Simulation summary

When P substituting for Se in Ag2Se [P212121] (1 in 8) is calculated with SevenNet-l3i5 (machine-learned potential) (remark: doubtful: it relaxed to a cell whose proportions differ from the given one's by over 8%), the substitution energy is 0.7 eV.
When W on the Nb site in YNbSe4 (yttrium niobium selenide) [P2/m] (1/4 substitution) is calculated with rev-vdW-DF2, the substitution energy is 1.9 eV.
We ran vdW-DF-cx on Bi on the S site (site 1 of 4) in NbMoS4 (niobium molybdenum sulfide) [Cm] (1/24 substitution) (remark: doubtful: it includes the strain energy of another functional's geometry) and found that its substitution energy is 2.1 eV.
We ran revPBE+D3(BJ) on Ga substituting for Sn (next to 1 C) in Sn2CGe [Cm] (1 in 18) (remark: doubtful: it includes the strain energy of another functional's geometry) and found that its substitution energy is -0.7 eV.
When Ge on the Al site (site 1 of 3) in Al3B5N8 [Cm] (1/6 substitution) is calculated with SevenNet-0 (machine-learned potential), the substitution energy is 2.7 eV.
We ran r2SCAN meta-GGA on N substituting for C (site 2 of 3) in Ti8C5 [R-3m] (1 in 10) and found that its substitution energy is -2.1 eV.
When Sc substituting for V (site 2 of 2) in V3CrO8 [Cmmm] (1 in 6) is calculated with vdW-DF-cx (remark: doubtful: it includes the strain energy of another functional's geometry), the substitution energy is -2.2 eV.
We ran DFT (PBE) on Mo on the Cr site in Z-phase NbCrN (1/8 substitution) and found that its substitution energy is 0.1 eV.
When I substituting for Se (next to 3 Sn) in SnGeSe2 [Pmn21] (1 in 16) is calculated with PET-OMat-S (machine-learned potential) (remark: doubtful: it includes the strain energy of another functional's geometry), the substitution energy is 0.4 eV.
We ran PET-MAD-S 1.6 (machine-learned potential) on W on the Ti site in ordered Zr0.5Ti0.5N [R-3m] (1/7 substitution) and found that its substitution energy is 4.0 eV.
We ran r2SCAN+rVV10 on Ni substituting for V in VMoN2 [P63/mmc] (1 in 8) and found that its substitution energy is 4.8 eV.
We ran WC on Pt on the Pd site in PdTe2 (palladium telluride) [Pa-3] (1/8 substitution) (remark: doubtful: it includes the strain energy of another functional's geometry) and found that its substitution energy is 0.2 eV.